{"formula": "C5H5 overlayer on Al-terminated Ni2Al3(10-11)", "case": "1.21 nm² surface supercell", "xc": "optB88-vdW//rev-vdW-DF2", "remark": "not checked against measurements", "adlayer formation energy per adsorbate at 0.8/nm², with gaseous CH4 and H2 as reference states [eV]": 4.22, "adlayer formation energy per adsorbate at 1.7/nm², with gaseous CH4 and H2 as reference states [eV]": 4.34, "adlayer formation energy per adsorbate at 2.5/nm², with gaseous CH4 and H2 as reference states [eV]": 4.49, "adlayer formation energy per adsorbate at 3.3/nm², with gaseous CH4 and H2 as reference states [eV]": 4.72, "adlayer formation energy per adsorbate at 4.1/nm², with gaseous CH4 and H2 as reference states [eV]": 5.09, "adlayer formation energy per adsorbate at 5.0/nm², with gaseous CH4 and H2 as reference states [eV]": 5.45}
{"formula": "NH2 adlayer on Al-terminated NiAl(100)", "case": "1.0 nm² surface supercell", "xc": "RPBE//rev-vdW-DF2", "remark": "not checked against measurements; a forced packing, past saturation", "adlayer formation energy per adsorbate at 16.1/nm², with gaseous NH3 and H2 as reference states [eV]": 0.41}
{"formula": "η2-CuAl(001) (Al/Cu-terminated, axes b < c < a) with an adlayer of Si atoms", "case": "1.23 nm² surface supercell", "xc": "r2SCAN+rVV10//rev-vdW-DF2", "remark": "not checked against measurements", "adlayer formation energy per adsorbate at 0.8/nm², with gaseous SiH4 and H2 as reference states [eV]": -0.29, "adlayer formation energy per adsorbate at 2.4/nm², with gaseous SiH4 and H2 as reference states [eV]": -0.19, "adlayer formation energy per adsorbate at 4.1/nm², with gaseous SiH4 and H2 as reference states [eV]": -0.15, "adlayer formation energy per adsorbate at 10.6/nm², with gaseous SiH4 and H2 as reference states [eV]": 0.02, "adlayer formation energy per adsorbate at 12.2/nm², with gaseous SiH4 and H2 as reference states [eV]": 0.03, "adlayer formation energy per adsorbate at 14.6/nm², with gaseous SiH4 and H2 as reference states [eV]": 0.04}
{"formula": "CH3C/Ir(100)", "case": "1.19 nm² surface supercell", "xc": "rev-vdW-DF2", "remark": "a forced packing, past saturation", "adlayer formation energy per adsorbate at 10.9/nm², with gaseous CH4 and H2 as reference states [eV]": 1.59}
{"formula": "an adlayer of dmap on Ni/Si-terminated NiSi(010) (axes b < a < c)", "case": "1.16 nm² cell, dmap: 1-dimethylamino-2-propoxide", "xc": "rev-vdW-DF2", "remark": "not checked against measurements; a wider cell binds a lone adsorbate more strongly", "coverage-dependent average formation energy per adsorbate, θ = 0.9 nm⁻², relative to CH4, H2O, NH3 and H2 in the gas phase [eV]": 2.33}
{"formula": "an adlayer of EtCp on Rh(100)", "case": "1.82 nm² cell", "xc": "optB88-vdW//rev-vdW-DF2", "remark": "not checked against measurements; a forced packing, past saturation", "adlayer formation energy per adsorbate at 3.9/nm², with gaseous CH4 and H2 as reference states [eV]": 5.49}
{"formula": "adlayer of acac on Al/Cu-terminated θ-CuAl2(101)", "case": "1.41 nm² cell, acac: acetylacetonate", "xc": "r2SCAN+rVV10//rev-vdW-DF2", "remark": "not checked against measurements; the surface itself rearranges", "ΔE_f per adsorbate at θ = 4.3 nm⁻² (ref. CH4(g), H2O(g), H2(g)) [eV]": 4.70}
{"formula": "acetylacetonate adlayer on the Al/Ru-terminated RuAl(110) slab", "case": "1.77 nm² cell, acac: acetylacetonate", "xc": "r2SCAN+rVV10//rev-vdW-DF2", "remark": "not checked against measurements; a forced packing, past saturation; the slab's lower magnetic state isn't used", "ΔE_f per adsorbate at θ = 3.9 nm⁻² (ref. CH4(g), H2O(g), H2(g)) [eV]": 4.97}
{"formula": "an adlayer of MeCp on Al-terminated D023-ZrAl3(110)", "case": "1.47 nm² cell", "xc": "r2SCAN+rVV10//rev-vdW-DF2", "remark": "not checked against measurements; lies above a mixture of thinner and denser layers in rev-vdW-DF2", "adlayer formation energy per adsorbate at 3.4/nm², with gaseous CH4 and H2 as reference states [eV]": 6.50}
{"formula": "adlayer of MoCp on Si-terminated Mo5Si3(110)", "case": "1.01 nm² surface supercell", "xc": "optB88-vdW//rev-vdW-DF2", "remark": "not checked against measurements; a forced packing, past saturation", "ΔE_f per adsorbate at 5.0 nm^-2 vs. Mo(s), CH4(g), H2(g), mean [eV]": 5.61}
{"formula": "adlayer of Cp on Si/Ti-terminated C54-TiSi2(131) (axes a < b < c)", "case": "1.84 nm² surface supercell", "xc": "RPBE//rev-vdW-DF2", "remark": "not checked against measurements", "adlayer formation energy per adsorbate at 3.8/nm², with gaseous CH4 and H2 as reference states [eV]": 6.67, "adlayer formation energy per adsorbate at 4.3/nm², with gaseous CH4 and H2 as reference states [eV]": 6.97}